Simulation summary

formula  symmetry  functional  result
Y2Au3ZnAl4  P-4m2, #115  r2SCAN  K0 107 GPa
La2Ag2As3  C2/m, #12  r2SCAN  volume per atom 24.4 Å3/atom
MnNiRhAl  F-43m, #216  r2SCAN  magnetization 1.12 T; Fermi-level spin polarization 45 %
La5Au3  C2/m  r2SCAN  magnetization 0.025 T; Fermi-level spin polarization 0.0 %
Zn2NiPoO6  C2/c, #15  HSE06  calculated smallest valence-to-conduction band separation at the same k-point 0.68 eV
Mg6Ga5Ge  Cmmm, #65  r2SCAN  ρλ product along the least favorable axis 9.53 ×10⁻¹⁶ Ω m²
Y6O5F8  C222, #21  r2SCAN  effective mass of holes in the a direction 0.64 m_0
CoP2O7  P21/c  r2SCAN+U  site-resolved magnetic moment (Co) 0.92 μB
kuksite (Pb3Zn3(TeO6)(PO4)2)  -  r2SCAN  Pb-site Vzz -31.0 ×10²¹ V/m²; asymmetry parameter of the electric field gradient at Pb 0.45; Zn-site Vzz -5.39 ×10²¹ V/m²; asymmetry parameter of the electric field gradient at Zn 0.61; Zn quadrupolar coupling magnitude 15.9 MHz; Zn NQR frequency ν_NQR (highest line) 4.49 MHz
Rh2VGe  Cmcm, #63  r2SCAN  intraband plasma frequency 2.58 eV; √⟨v_F²⟩ 2.38 ×10⁵ m/s; product of resistivity and mean free path 20.7 ×10⁻¹⁶ Ω m²; lowest Drude plasma frequency 1.88 eV; maximum plasma energy ħω_p 3.58 eV; ρλ along the most favorable axis 11.9 ×10⁻¹⁶ Ω m²
Li6VAt8  Fm-3m  r2SCAN+rVV10  magnitude of ms(V) with SOC 2.76 μB
NiSnSb  Pmn2_1, #31  r2SCAN  ħω_p (intraband, unscreened) 5.08 eV; lowest unscreened intraband plasma energy over electric-field directions 3.32 eV; lowest volume plasmon energy Ep 15.77 eV; Q_LSP (−ε′/ε″) at 633 nm 0.07; αs (opaque sample) 37 %; luminous transmittance T_lum for a 10 nm thin film 13 %
VFe4Co  P4/mmm, #123  r2SCAN  intraband plasma frequency 4.48 eV; √⟨v_F²⟩ 4.28 ×10⁵ m/s; product of resistivity and mean free path 11.8 ×10⁻¹⁶ Ω m²; lowest Drude plasma frequency 4.26 eV; maximum plasma energy ħω_p 4.89 eV; ρλ along the most favorable axis 10.2 ×10⁻¹⁶ Ω m²
MgZn4Te5  P3m1, #156  r2SCAN shifted to the HSE06 gap with spin–orbit coupling  calculated energy difference ΔE (absorption onset minus band gap) 0.20 eV; E_onset (direct absorption, α = 10/μm) 3.28 eV; α_direct at λ = 589 nm 0.43 per μm; ideal solar conversion efficiency of a 0.5 micron thick PV cell without phonon-assisted absorption 17.2 %
Ni2In-type SrF2  P63/mmc  r2SCAN  me* (∥ ab) 0.68 m_0; c-axis electron effective mass 0.35 m_0
AgSb4Se7  P-3m1, #164  r2SCAN+rVV10  volume-normalised absorption cross-section of a small spherical particle in water over 400–700 nm 6.8 μm²/μm³; volume-normalised absorption cross-section of a small spherical particle in water over 700–1350 nm 2.3 μm²/μm³